{"compound": "CoZnLa2O6", "space_group": "R-3, no. 148", "method": "r2SCAN+U", "atomic volume [Å^3/atom]": 11.6}
{"compound": "PaFeAsO5", "space_group": "C2/c, no. 15", "method": "r2SCAN+U", "atomic volume [Å^3/atom]": 16.0}
{"compound": "Ag3Au12Sn", "space_group": "P4/mmm", "method": "r2SCAN", "atomic volume [Å^3/atom]": 17.8}
{"compound": "SnZnAg6", "space_group": "Amm2, no. 38", "method": "r2SCAN", "atomic volume [Å^3/atom]": 17.7}
{"compound": "In3Ir2Zr2Hf", "space_group": "Amm2, no. 38", "method": "r2SCAN", "atomic volume [Å^3/atom]": 20.0}
{"compound": "FrNpSe3", "space_group": "Pm-3m", "method": "r2SCAN+rVV10", "atomic volume [Å^3/atom]": 33.2}
{"compound": "CoLaCaO4", "space_group": "I4mm, no. 107", "method": "r2SCAN+U", "atomic volume [Å^3/atom]": 12.1}
{"compound": "Mn4NbTa", "space_group": "F-43m, no. 216", "method": "r2SCAN", "atomic volume [Å^3/atom]": 14.0}
{"compound": "C26H34N8NiO6S2", "space_group": "P-1", "method": "r2SCAN+rVV10", "atomic volume [Å^3/atom]": 9.4}
{"compound": "PuCdKTe3", "space_group": "Cmcm, no. 63", "method": "r2SCAN+rVV10", "atomic volume [Å^3/atom]": 34.7}
{"compound": "C16H14N4O5", "space_group": "P-1, no. 2", "method": "r2SCAN+rVV10", "atomic volume [Å^3/atom]": 9.6}
{"compound": "Sn3GaIr4La2", "space_group": "P-4m2, no. 115", "method": "r2SCAN", "atomic volume [Å^3/atom]": 21.2}
{"compound": "LuNi2B2", "space_group": "C2/c", "method": "r2SCAN", "atomic volume [Å^3/atom]": 11.6}
{"compound": "AlAuPdZr", "space_group": "P63mc, no. 186", "method": "r2SCAN", "atomic volume [Å^3/atom]": 17.7}
{"compound": "Al16Pd9La2", "space_group": "Immm, no. 71", "method": "r2SCAN", "atomic volume [Å^3/atom]": 16.9}
{"compound": "SrAu3In4", "space_group": "P4/mmm", "method": "r2SCAN", "atomic volume [Å^3/atom]": 24.4}